Relaxed structures from a DFT study of these cases:
- an O vacancy with added F near the interface of HfO2/SiO2 on Si(001)
- an O vacancy near the interface of HfO2/SiO2 on Si(001)

They can include metastable forms and reference structures, such as a clean host or a free molecule. Learned potentials proposed many of the starting structures, and made any amorphous part.

A periodic cell (FH4Hf33O129Si122, charge +1), relaxed in HSE06:
289
Lattice="10.8885 0 0 0 10.8885 0 1.0762 -0.3654 37.9438" pbc="T T T"
O 2.859 2.718 0.176
O 8.322 8.11 0.233
Si 4.036 3.842 0.29
Si 9.467 9.26 0.266
Si 1.597 1.722 0.421
Si 2.008 7.047 0.369
Si 4.107 9.387 0.426
Si 7.203 6.967 0.499
Si 7.512 1.793 0.574
Si 9.179 3.569 0.621
Si 0.247 8.14 1.542
Si 2.829 0.047 1.621
Si 8.487 0.011 1.712
Si 5.676 2.773 1.659
Si 3.03 5.456 1.713
Si 5.635 8.189 1.746
Si 8.306 5.379 1.803
Si 0.103 2.754 1.856
Si 4.273 1.372 2.977
Si 9.788 6.788 2.993
Si 1.53 9.523 2.997
Si 7.037 9.567 3.043
Si 1.563 4.153 3.064
Si 4.343 6.795 3.124
Si 9.784 1.286 3.191
Si 6.926 4.097 3.16
Si 5.632 0.02 4.377
Si 2.929 2.734 4.369
Si 8.35 2.699 4.432
Si 0.215 5.482 4.432
Si 2.914 8.182 4.378
Si 8.407 8.16 4.361
Si 5.643 5.46 4.531
Si 0.258 10.828 4.489
Si 1.607 1.366 5.778
Si 6.982 1.356 5.772
Si 4.249 4.074 5.796
Si 9.734 4.084 5.763
Si 1.569 6.839 5.772
Si 7.06 6.83 5.794
Si 4.286 9.535 5.753
Si 9.736 9.491 5.788
Si 2.952 0.011 7.146
Si 8.363 -0.008 7.102
Si 0.213 2.721 7.119
Si 5.636 2.721 7.126
Si 8.393 5.441 7.149
Si 2.907 5.465 7.123
Si 5.663 8.184 7.124
Si 0.207 8.152 7.151
Si 4.314 1.371 8.511
Si 9.717 1.356 8.463
Si 1.559 4.108 8.478
Si 6.999 4.073 8.481
Si 4.294 6.803 8.475
Si 9.744 6.8 8.52
Si 1.572 9.523 8.485
Si 7.028 9.541 8.488
Si 11.059 -0.025 9.812
Si 8.345 2.7 9.837
Si 2.952 2.776 9.819
Si 5.644 5.435 9.839
Si 2.954 8.174 9.84
Si 5.695 0.016 9.853
Si 11.094 5.436 9.869
Si 8.37 8.172 9.857
Si 1.562 1.374 11.059
Si 9.683 4.076 11.181
Si 1.584 6.815 11.195
Si 6.986 6.808 11.192
Si 4.352 9.533 11.184
Si 9.707 9.531 11.245
Si 7.025 1.35 11.271
Si 4.314 4.097 11.252
Si 2.97 0.083 12.388
Si 11.059 2.648 12.414
Si 5.662 2.712 12.636
Si 2.952 5.498 12.58
Si 8.328 5.461 12.55
Si 5.683 8.165 12.606
Si 11.121 8.18 12.553
Si 8.339 -0.043 12.676
Si 1.525 4.028 13.697
Si 1.675 9.607 13.733
Si 4.275 1.303 13.926
Si 9.79 1.317 13.91
Si 9.761 6.79 13.893
Si 7.034 4.081 13.997
Si 4.22 6.937 14.016
Si 6.978 9.492 14.125
Si 0.56 0.183 15.146
Si 2.619 2.511 15.06
Si 10.941 5.163 15.069
Si 8.737 2.939 15.194
Si 5.729 5.643 15.225
Si 3.27 8.784 15.228
Si 5.09 10.399 15.245
Si 8.356 7.948 15.395
O 1.565 1.386 15.595
O 9.828 4.083 15.651
F 7.071 6.755 15.691
H 0.825 5.805 16.152
O 3.044 3.343 16.386
O 8.184 2.165 16.513
O 11.182 10.239 16.532
H 5.394 -0.069 16.641
O 5.185 5.47 16.725
O 2.481 8.667 16.683
O 8.858 8.048 16.937
Si 1.27 9.381 17.529
O 6.48 3.558 17.823
Si 2.582 3.398 17.943
Si 7.858 2.717 18.006
O 10.027 5.919 17.977
O 1.066 4.006 18.061
Si 5.335 4.651 18.126
Si 9.778 7.498 18.204
O 11.198 8.259 18.181
O 9.219 3.485 18.467
O 2.664 1.921 18.556
O 3.835 4.232 18.583
Si 10.496 4.502 18.651
O 1.941 10.293 18.672
O 7.418 1.532 18.977
O 5.972 5.56 19.288
Si 2.057 0.786 19.526
O 9 7.761 19.614
O 11.446 1.298 19.891
O 6.656 10.09 19.974
O 10.706 4.748 20.212
Si 7.52 0.559 20.259
O 9.122 0.29 20.408
Si 6.388 5.203 20.823
O 2.929 0.608 20.859
Si 10.376 1.054 21.055
O 7.822 4.537 21.085
Si 9.19 8.008 21.221
Hf 5.986 8.825 21.322
O 5.268 4.187 21.432
O 6.382 6.684 21.495
O 10.367 8.958 21.575
O 7.076 1.212 21.652
O 3.24 5.781 21.667
Hf 9.71 4.483 21.845
O 4.139 8.246 21.839
O 10.023 2.436 21.893
O 7.856 8.588 22.04
O 9.304 6.593 22.055
O 1.55 7.724 22.148
O 2.854 3.167 22.172
Si 3.879 4.396 22.202
O 11.011 0.291 22.333
Si 3.013 7.215 22.365
O 5.387 10.292 22.588
Hf 3.141 1.057 22.784
O 11.276 4.827 23.15
Hf 0.69 9.252 23.124
Hf 7.577 6.668 23.336
O 2.583 9.98 23.276
Hf 6.575 0.868 23.547
O 4.89 1.964 23.585
O 1.578 1.836 23.71
O 6.468 5.042 23.82
O 3.833 4.632 23.851
O 8.853 4.89 23.939
Hf 10.43 1.56 23.96
O 8.401 2.009 24.006
O 3.35 7.246 24.036
O 5.874 7.644 24.029
Hf 4.429 9.227 24.145
Hf 1.839 3.847 24.182
Hf 10.423 6.052 24.74
O 11.459 7.847 24.657
O 10.637 10.629 24.735
O 8.73 7.463 24.787
O 6.216 10.175 24.902
Hf 7.492 3.633 25.018
Hf 5.039 5.946 24.989
O 3.708 0.347 25.063
O 11.003 3.084 25.259
O 6.572 1.699 25.536
O 1.375 5.503 25.457
Hf 4.535 2.211 25.72
O 2.709 3.023 25.891
O 5.578 4.031 25.921
Hf 2.151 7.335 26.015
O 3.705 8.794 26.035
O 6.696 6.288 26.323
O 3.751 6.049 26.506
O 8.605 9.786 26.526
O 9.785 6.014 26.611
Hf 6.821 -0.231 26.769
Hf 8.299 7.601 26.792
Hf 10.524 10.447 26.795
O 1.454 0.792 26.858
O 7.98 3.773 26.911
O 1.276 9.137 26.875
Hf 3.013 10.488 26.923
O 9.926 1.476 27.044
Hf 0.932 2.728 27.169
O 4.688 0.909 27.349
O 6.508 8.834 27.568
Hf 6.507 4.937 27.899
O 9.97 7.948 28.027
O 1.939 6.917 28.067
O 7.257 1.156 28.188
O 10.381 3.931 28.206
O 2.241 3.798 28.321
Hf 8.868 2.514 28.385
O 4.909 3.689 28.458
Hf 3.373 5.484 28.494
O 8.02 6.192 28.546
Hf 9.952 5.873 28.755
O 5.214 6.41 28.846
O 2.767 9.734 28.878
O 10.62 10.343 28.87
Hf 0.828 8.526 28.98
Hf 5.593 1.898 29.208
O 0.919 1.883 29.36
O 7.295 3.484 29.413
Hf 5.768 8.347 29.399
O 5.401 10.496 29.648
O 3.728 1.523 29.903
O 11.064 6.949 30.115
Hf 2.353 2.985 30.208
O 9.264 1.885 30.27
O 2.895 5.118 30.377
O 7.376 8.226 30.386
Hf 3.608 10.381 30.529
Hf 10.89 0.499 30.587
O 9.541 4.659 30.767
O 4.414 8.498 30.903
O 0.9 9.371 30.886
O 5.854 2.504 31.249
Hf 7.926 3.254 31.405
O 1.94 0.861 31.608
O 1.065 3.701 31.669
Si 10.586 4.507 31.979
Si 7.715 8.42 31.951
O 3.513 3.401 32.065
O 7.074 4.931 32.102
Hf 11.162 7.876 32.144
O 9.175 7.859 32.204
O 9.881 0.108 32.28
O 2.404 7.226 32.263
O 7.468 9.964 32.33
Si 4.828 2.606 32.516
Hf 2.521 5.201 32.462
O 7.82 1.721 32.641
O 11.246 5.825 32.62
O 3.208 9.851 32.702
O 6.513 7.601 32.77
Si 8.414 0.26 32.931
O 4.245 1.129 32.882
Si 2.737 0.484 32.997
O 4.736 5.966 32.957
Hf 4.061 7.968 32.967
O 9.786 3.602 33.096
Si 6.383 5.952 33.107
O 5.427 3.308 33.859
O 11.188 8.714 33.943
O 1.919 0.788 34.319
O 2.441 5.22 34.423
O 7.189 5.849 34.523
O 8.27 0.076 34.555
Si 9.992 3.441 34.752
O 3.422 7.634 34.825
O 11.514 2.886 35.109
O 8.803 2.508 35.277
O 9.631 4.909 35.312
O 9.264 7.459 35.267
O 3.489 2.523 35.355
Si 5.112 2.785 35.384
Si 2.451 6.47 35.442
Si 10.757 8.136 35.373
O 6.207 1.571 35.528
Si 1.956 1.95 35.457
Si 8.485 6.06 35.488
Si 7.819 1.247 35.566
O 11.836 6.994 35.747
O 5.434 3.784 36.636
O 10.8 9.214 36.621
O 1.87 1.252 36.92
O 2.877 5.9 36.907
O 7.86 5.999 36.988
O 8.151 0.791 37.072
H 10.738 3.629 37.238
H 5.833 9.595 37.163
O 4.097 7.892 37.908

A periodic cell (FH4Hf33O129Si122, net moment 1 μB), relaxed in HSE06:
289
Lattice="10.8885 0 0 0 10.8885 0 1.0762 -0.3654 37.9438" pbc="T T T"
O 2.857 2.72 0.161
O 8.321 8.11 0.216
Si 4.034 3.844 0.293
Si 9.465 9.262 0.267
Si 1.597 1.724 0.426
Si 2.007 7.051 0.374
Si 4.104 9.388 0.426
Si 7.202 6.971 0.501
Si 7.51 1.795 0.579
Si 9.176 3.57 0.622
Si 0.245 8.143 1.542
Si 2.828 0.048 1.622
Si 8.485 0.013 1.713
Si 5.673 2.776 1.66
Si 3.028 5.459 1.714
Si 5.633 8.192 1.745
Si 8.306 5.382 1.802
Si 0.102 2.758 1.855
Si 4.271 1.375 2.979
Si 9.787 6.792 2.993
Si 1.528 9.526 2.998
Si 7.034 9.571 3.043
Si 1.561 4.157 3.064
Si 4.341 6.798 3.124
Si 9.782 1.288 3.191
Si 6.924 4.101 3.159
Si 5.63 0.024 4.378
Si 2.926 2.738 4.369
Si 8.348 2.702 4.432
Si 0.214 5.487 4.433
Si 2.912 8.185 4.379
Si 8.405 8.165 4.359
Si 5.641 5.464 4.531
Si 0.254 10.831 4.489
Si 1.604 1.37 5.776
Si 6.979 1.361 5.774
Si 4.246 4.078 5.796
Si 9.732 4.088 5.763
Si 1.566 6.843 5.774
Si 7.059 6.835 5.79
Si 4.285 9.54 5.753
Si 9.73 9.496 5.789
Si 2.949 0.016 7.144
Si 8.358 -0.003 7.105
Si 0.211 2.724 7.116
Si 5.632 2.726 7.128
Si 8.39 5.449 7.147
Si 2.905 5.469 7.125
Si 5.666 8.189 7.12
Si 11.09 8.156 7.151
Si 4.308 1.375 8.511
Si 9.714 1.364 8.463
Si 1.555 4.109 8.477
Si 6.996 4.083 8.479
Si 4.299 6.808 8.469
Si 9.739 6.805 8.523
Si 1.566 9.53 8.48
Si 7.023 9.545 8.492
Si 11.053 -0.021 9.81
Si 8.345 2.717 9.833
Si 2.947 2.78 9.822
Si 5.644 5.443 9.842
Si 2.957 8.183 9.823
Si 5.685 0.021 9.854
Si 11.09 5.436 9.866
Si 8.366 8.178 9.863
Si 1.552 1.379 11.062
Si 9.673 4.093 11.191
Si 1.596 6.817 11.168
Si 6.98 6.816 11.201
Si 4.342 9.533 11.184
Si 9.708 9.538 11.248
Si 7.024 1.363 11.257
Si 4.311 4.102 11.252
Si 2.953 0.081 12.391
Si 11.043 2.651 12.419
Si 11.132 8.162 12.526
Si 5.668 2.722 12.631
Si 2.949 5.508 12.574
Si 8.329 5.483 12.571
Si 5.669 8.171 12.61
Si 8.317 -0.035 12.664
Si 1.511 4.044 13.689
Si 1.654 9.596 13.733
Si 4.27 1.309 13.911
Si 9.771 1.312 13.914
Si 9.748 6.849 13.899
Si 7.008 4.112 14.001
Si 4.227 6.917 14.019
Si 6.994 9.476 14.115
Si 2.605 2.512 15.041
Si 10.92 5.195 15.047
Si 0.536 0.164 15.155
Si 8.721 2.966 15.168
Si 3.279 8.779 15.202
Si 5.1 10.396 15.21
Si 5.78 5.709 15.273
Si 8.807 8.453 15.353
O 1.55 1.383 15.561
O 9.821 4.099 15.637
F 6.961 6.733 15.7
H 0.819 5.8 16.143
O 3.028 3.32 16.387
O 8.173 2.198 16.502
H 5.377 -0.066 16.611
O 11.235 10.274 16.594
O 5.112 5.391 16.716
O 2.513 8.665 16.679
O 8.903 8.086 16.968
Si 1.315 9.367 17.542
Si 2.575 3.373 17.937
O 6.468 3.538 17.889
Si 7.861 2.72 17.998
O 10.049 5.924 17.996
O 1.062 3.981 18.075
Si 5.306 4.63 18.122
Si 9.808 7.512 18.197
O 11.249 8.245 18.21
O 2.658 1.891 18.548
O 9.217 3.49 18.48
O 3.817 4.192 18.615
Si 10.499 4.501 18.643
O 1.993 10.247 18.717
O 7.468 1.506 18.964
O 5.932 5.556 19.292
Si 2.072 0.762 19.524
O 9.036 7.757 19.63
O 0.566 1.261 19.892
O 6.665 10.086 19.979
O 10.709 4.732 20.216
Si 7.533 0.556 20.254
O 9.126 0.265 20.451
Si 6.373 5.192 20.811
O 2.941 0.617 20.87
Si 10.391 1.036 21.059
O 7.814 4.542 21.094
Si 9.2 7.994 21.227
Hf 5.994 8.808 21.301
O 5.267 4.172 21.447
O 6.367 6.668 21.501
O 7.07 1.22 21.642
O 10.353 8.957 21.627
O 3.244 5.779 21.678
Hf 9.708 4.471 21.829
O 10.033 2.421 21.899
O 4.149 8.246 21.886
O 7.849 8.562 22.037
O 9.314 6.581 22.072
O 2.841 3.17 22.186
Si 3.878 4.389 22.207
O 1.554 7.723 22.159
O 11.044 0.29 22.342
Si 3.014 7.208 22.379
O 5.416 10.27 22.583
Hf 3.132 1.056 22.785
Hf 0.697 9.252 23.139
O 11.27 4.816 23.155
Hf 7.572 6.646 23.326
O 2.594 9.978 23.287
Hf 6.576 0.863 23.531
O 4.888 1.952 23.58
O 1.58 1.836 23.73
O 6.464 5.024 23.834
O 3.834 4.621 23.86
Hf 10.433 1.559 23.956
O 8.402 2 24.008
O 8.848 4.878 23.95
O 5.877 7.622 24.049
O 3.346 7.23 24.051
Hf 4.441 9.21 24.132
Hf 1.837 3.846 24.185
Hf 10.418 6.048 24.734
O 11.456 7.844 24.668
O 10.636 10.628 24.741
O 8.72 7.451 24.786
O 6.216 10.17 24.901
Hf 7.494 3.623 25.023
Hf 5.038 5.935 24.999
O 3.709 0.347 25.075
O 10.999 3.078 25.267
O 6.57 1.692 25.534
O 1.369 5.5 25.461
Hf 4.533 2.203 25.716
O 2.709 3.021 25.9
O 5.58 4.023 25.94
Hf 2.151 7.331 26.017
O 3.705 8.789 26.031
O 6.692 6.283 26.338
O 3.749 6.04 26.515
O 8.606 9.779 26.526
O 9.781 6.01 26.61
Hf 6.824 -0.231 26.761
Hf 8.297 7.593 26.787
Hf 10.524 10.441 26.796
O 1.454 0.785 26.865
O 7.98 3.767 26.918
O 1.278 9.134 26.879
Hf 3.017 10.484 26.919
O 9.926 1.468 27.053
Hf 0.933 2.723 27.169
O 4.689 0.911 27.355
O 6.502 8.838 27.57
Hf 6.506 4.931 27.906
O 9.972 7.945 28.025
O 1.938 6.913 28.072
O 7.256 1.152 28.189
O 10.382 3.926 28.209
O 2.237 3.797 28.327
Hf 8.868 2.51 28.389
O 4.905 3.693 28.477
Hf 3.374 5.48 28.5
O 8.022 6.186 28.552
Hf 9.954 5.87 28.752
O 5.213 6.411 28.853
O 2.771 9.728 28.88
O 10.619 10.338 28.875
Hf 0.829 8.522 28.982
Hf 5.591 1.892 29.211
O 0.918 1.879 29.366
O 7.294 3.477 29.418
Hf 5.765 8.348 29.399
O 5.4 10.499 29.658
O 3.725 1.52 29.906
O 11.062 6.947 30.116
Hf 2.352 2.983 30.211
O 9.264 1.88 30.275
O 2.891 5.116 30.383
O 7.373 8.227 30.384
Hf 3.604 10.379 30.532
Hf 10.889 0.495 30.589
O 9.541 4.654 30.768
O 4.413 8.497 30.905
O 0.903 9.367 30.888
O 5.852 2.5 31.252
Hf 7.926 3.25 31.408
O 1.939 0.856 31.612
O 1.064 3.695 31.674
Si 7.714 8.417 31.949
Si 10.584 4.503 31.981
O 3.511 3.398 32.067
O 7.072 4.929 32.1
Hf 11.162 7.872 32.146
O 9.173 7.855 32.2
O 9.879 0.104 32.283
O 2.402 7.222 32.264
O 7.467 9.96 32.333
Si 4.826 2.603 32.52
Hf 2.519 5.197 32.466
O 7.818 1.715 32.64
O 11.244 5.821 32.621
O 3.207 9.848 32.706
O 6.512 7.597 32.767
Si 8.413 0.256 32.935
O 4.243 1.125 32.884
Si 2.735 0.48 33.001
O 4.735 5.963 32.958
Hf 4.059 7.964 32.968
O 9.781 3.599 33.097
Si 6.382 5.949 33.108
O 5.426 3.307 33.86
O 11.183 8.715 33.94
O 1.916 0.785 34.321
O 2.442 5.22 34.426
O 7.189 5.847 34.521
O 8.267 0.074 34.557
Si 9.989 3.44 34.754
O 3.419 7.633 34.824
O 11.512 2.884 35.103
O 3.485 2.523 35.346
O 8.797 2.506 35.272
O 9.629 4.908 35.309
O 9.262 7.459 35.258
Si 5.109 2.785 35.387
Si 2.448 6.469 35.446
Si 10.753 8.138 35.373
O 6.203 1.569 35.525
Si 1.955 1.948 35.461
Si 8.483 6.06 35.49
Si 7.815 1.245 35.571
O 11.831 6.993 35.738
O 5.432 3.786 36.633
O 10.799 9.216 36.616
O 1.869 1.251 36.919
O 2.873 5.902 36.908
O 7.857 6.001 36.986
O 8.149 0.792 37.073
H 10.728 3.624 37.233
H 5.827 9.596 37.16
O 4.096 7.893 37.898

A periodic cell (FH4Hf33O129Si122, charge -1), relaxed in HSE06:
289
Lattice="10.8885 0 0 0 10.8885 0 1.0762 -0.3654 37.9438" pbc="T T T"
O 2.866 2.719 0.149
O 8.331 8.107 0.201
Si 4.043 3.843 0.293
Si 9.473 9.26 0.266
Si 1.609 1.722 0.429
Si 2.017 7.051 0.377
Si 4.114 9.386 0.43
Si 7.211 6.971 0.501
Si 7.518 1.792 0.584
Si 9.186 3.567 0.623
Si 0.255 8.145 1.546
Si 2.84 0.048 1.626
Si 8.496 0.011 1.717
Si 5.683 2.777 1.664
Si 3.04 5.46 1.717
Si 5.645 8.192 1.748
Si 8.318 5.383 1.8
Si 0.115 2.759 1.858
Si 4.282 1.376 2.985
Si 9.796 6.792 2.998
Si 1.54 9.529 3.003
Si 1.573 4.157 3.071
Si 4.356 6.798 3.13
Si 7.046 9.569 3.051
Si 9.796 1.289 3.194
Si 6.938 4.104 3.161
Si 5.642 0.025 4.386
Si 2.94 2.74 4.378
Si 8.363 2.706 4.436
Si 0.227 5.489 4.439
Si 2.926 8.188 4.385
Si 8.416 8.163 4.37
Si 5.661 5.467 4.538
Si 0.27 10.835 4.497
Si 1.62 1.373 5.791
Si 6.994 1.365 5.778
Si 4.266 4.082 5.799
Si 9.747 4.09 5.773
Si 1.58 6.846 5.78
Si 7.073 6.837 5.812
Si 4.296 9.543 5.765
Si 9.746 9.496 5.792
Si 8.375 -0.001 7.104
Si 0.228 2.73 7.132
Si 5.649 2.73 7.135
Si 2.927 5.475 7.126
Si 5.672 8.194 7.14
Si 2.965 0.02 7.163
Si 8.414 5.45 7.166
Si 0.218 8.162 7.16
Si 4.328 1.384 8.528
Si 9.728 1.357 8.469
Si 1.585 4.119 8.483
Si 7.011 4.084 8.492
Si 4.3 6.813 8.492
Si 9.769 6.81 8.541
Si 1.579 9.53 8.498
Si 7.041 9.556 8.498
Si 11.064 -0.021 9.829
Si 8.36 2.703 9.84
Si 2.972 2.795 9.84
Si 5.709 0.03 9.87
Si 5.659 5.449 9.85
Si 11.147 5.455 9.883
Si 2.952 8.183 9.861
Si 8.378 8.183 9.864
Si 1.573 1.385 11.067
Si 9.72 4.085 11.149
Si 6.99 6.832 11.201
Si 4.367 9.531 11.19
Si 7.038 1.368 11.292
Si 4.326 4.127 11.278
Si 1.622 6.82 11.259
Si 9.713 9.533 11.265
Si 2.983 0.088 12.387
Si 11.075 2.671 12.421
Si 8.373 5.464 12.494
Si 5.658 8.158 12.63
Si 11.096 8.161 12.594
Si 8.328 -0.051 12.694
Si 5.699 2.764 12.655
Si 3.06 5.57 12.666
Si 1.555 4.085 13.669
Si 1.692 9.591 13.724
Si 4.291 1.333 13.911
Si 9.781 1.331 13.904
Si 9.658 6.814 13.931
Si 7.066 4.193 13.97
Si 6.977 9.454 14.13
Si 4.449 6.854 14.197
Si 2.622 2.542 15.026
Si 10.93 5.188 15.031
Si 0.57 0.201 15.097
Si 8.726 3 15.14
Si 3.293 8.729 15.197
Si 5.08 10.4 15.205
Si 8 7.689 15.42
O 1.575 1.404 15.553
O 9.934 4.01 15.632
Si 6.359 5.856 15.557
H 0.821 5.828 16.114
O 3.038 3.343 16.38
O 8.072 2.28 16.459
O 11.172 10.29 16.502
H 5.381 -0.054 16.6
F 7.615 5.273 16.591
O 2.447 8.663 16.655
O 5.221 5.553 16.761
O 8.697 7.963 16.936
Si 1.227 9.381 17.468
Si 2.559 3.42 17.917
Si 7.779 2.754 17.97
O 6.309 3.443 18.029
O 1.022 3.969 18.049
O 10.059 5.931 17.992
Si 5.285 4.692 18.114
Si 9.693 7.496 18.13
O 11.096 8.308 18.124
O 9.147 3.507 18.474
O 2.655 1.943 18.561
O 3.76 4.308 18.579
Si 10.454 4.488 18.602
O 1.901 10.281 18.646
O 7.515 1.468 18.909
O 5.922 5.574 19.327
Si 2.028 0.781 19.467
O 8.981 7.738 19.614
O 11.418 1.29 19.868
O 6.659 10.075 19.963
Si 7.523 0.555 20.215
O 10.678 4.698 20.189
O 9.104 0.245 20.485
O 2.889 0.598 20.826
Si 6.355 5.171 20.821
Si 10.378 1.031 21.044
O 7.795 4.529 21.133
Si 9.181 7.975 21.201
Hf 5.993 8.782 21.264
O 5.253 4.143 21.457
O 6.343 6.643 21.534
O 7.032 1.23 21.598
O 10.334 8.935 21.616
O 3.236 5.765 21.676
Hf 9.701 4.462 21.803
O 10.023 2.407 21.907
O 4.15 8.234 21.904
O 7.832 8.54 22.026
O 9.306 6.569 22.066
O 1.552 7.714 22.143
O 2.811 3.162 22.169
Si 3.861 4.37 22.198
O 11.058 0.282 22.318
Si 3.008 7.193 22.375
O 5.429 10.238 22.556
Hf 3.092 1.043 22.729
O 11.256 4.81 23.149
Hf 0.687 9.24 23.114
Hf 7.56 6.621 23.317
O 2.589 9.971 23.269
Hf 6.558 0.855 23.483
O 4.852 1.916 23.546
O 1.569 1.824 23.726
O 6.449 4.999 23.839
Hf 10.421 1.548 23.934
O 3.82 4.593 23.856
O 8.388 1.98 23.994
O 8.835 4.869 23.959
O 3.331 7.208 24.048
O 5.867 7.598 24.068
Hf 4.441 9.192 24.109
Hf 1.819 3.834 24.174
Hf 10.406 6.041 24.718
O 11.449 7.836 24.653
O 10.625 10.616 24.725
O 8.708 7.443 24.779
O 6.205 10.163 24.876
Hf 7.484 3.605 25.015
Hf 5.025 5.915 24.996
O 3.695 0.327 25.08
O 10.983 3.061 25.258
O 6.546 1.683 25.502
O 1.353 5.488 25.454
Hf 4.511 2.184 25.681
O 2.691 3.01 25.895
O 5.565 4.005 25.948
Hf 2.14 7.32 26.003
O 3.692 8.774 26.016
O 6.68 6.272 26.34
O 3.734 6.026 26.512
O 8.597 9.77 26.512
O 9.771 6.004 26.602
Hf 6.817 -0.235 26.73
Hf 8.286 7.581 26.773
Hf 10.517 10.43 26.779
O 1.444 0.773 26.862
O 7.968 3.753 26.913
O 1.268 9.123 26.87
Hf 3.011 10.471 26.904
O 9.916 1.455 27.046
Hf 0.924 2.712 27.155
O 4.674 0.917 27.346
O 6.486 8.842 27.557
Hf 6.495 4.92 27.901
O 9.96 7.938 28.016
O 1.923 6.903 28.064
O 7.242 1.146 28.168
O 10.37 3.915 28.199
O 2.223 3.792 28.321
Hf 8.858 2.499 28.376
O 4.889 3.699 28.496
Hf 3.365 5.474 28.494
O 8.014 6.172 28.549
Hf 9.946 5.862 28.736
O 5.202 6.413 28.847
O 2.765 9.713 28.873
O 10.611 10.33 28.865
Hf 11.708 8.513 28.97
Hf 5.577 1.882 29.196
O 0.911 1.872 29.365
O 7.285 3.464 29.411
Hf 5.756 8.349 29.386
O 5.388 10.498 29.653
O 3.713 1.512 29.9
O 11.051 6.939 30.108
Hf 2.345 2.979 30.202
O 9.252 1.865 30.264
O 2.876 5.113 30.379
O 7.366 8.231 30.373
Hf 3.59 10.372 30.525
Hf 10.881 0.486 30.578
O 9.536 4.637 30.767
O 4.409 8.494 30.9
O 0.898 9.358 30.879
O 5.847 2.486 31.246
Hf 7.918 3.238 31.397
O 1.932 0.844 31.609
O 1.061 3.683 31.672
Si 7.71 8.412 31.938
Si 10.58 4.49 31.979
O 3.51 3.393 32.059
O 7.069 4.919 32.094
Hf 11.158 7.863 32.137
O 9.169 7.849 32.187
O 9.876 0.097 32.277
O 2.398 7.214 32.258
O 7.465 9.953 32.332
Si 4.823 2.594 32.514
Hf 2.514 5.188 32.463
O 7.817 1.709 32.635
O 11.241 5.812 32.613
O 3.202 9.84 32.703
O 6.511 7.589 32.757
Si 8.411 0.25 32.933
O 4.237 1.118 32.879
Si 2.73 0.472 32.998
O 4.735 5.956 32.953
Hf 4.056 7.956 32.96
O 9.784 3.589 33.099
Si 6.383 5.941 33.102
O 5.425 3.297 33.854
O 11.179 8.707 33.93
O 1.916 0.779 34.32
O 2.444 5.217 34.422
O 7.191 5.843 34.514
O 8.268 0.071 34.555
Si 9.992 3.434 34.757
O 3.42 7.629 34.816
O 11.515 2.877 35.102
O 9.263 7.454 35.249
O 3.487 2.518 35.339
O 8.799 2.501 35.27
O 9.63 4.904 35.306
Si 5.112 2.78 35.386
Si 2.451 6.466 35.444
Si 10.754 8.134 35.368
O 6.206 1.563 35.521
Si 1.958 1.941 35.462
Si 8.484 6.057 35.489
Si 7.818 1.24 35.574
O 11.832 6.987 35.727
O 5.438 3.783 36.627
O 10.806 9.212 36.609
O 1.877 1.245 36.919
O 2.877 5.906 36.907
O 7.859 6.002 36.983
O 8.155 0.789 37.074
H 10.732 3.613 37.23
H 5.836 9.593 37.161
O 4.107 7.891 37.894
